Computed values

- ordered Sn0.625Ge0.125Si0.25 (space group Cm): DFT (PBE) formation energy per atom 0.11 eV per atom
- MgZn2S3 (space group P3m1), under biaxial strain of +3% in the (0001) plane, other dimensions fixed: DFT (LDA) calculated energy band gap 2.00 eV